## Li3TaO4 (P2/c)
r²SCAN+rVV10 results
theoretical density: 6.00 g/cc
decomposition energy (negative if stable): -29 meV atom⁻¹
cohesive energy per atom: 5.82 eV/atom